DFT results

1. Sn2ZnCdO6 (R3): LDA CBM effective mass 0.16 m0
2. InMg6LiO8 (P4/mmm), -0.75% biaxial strain in the (110) plane: PBE CBM effective mass 0.39 m0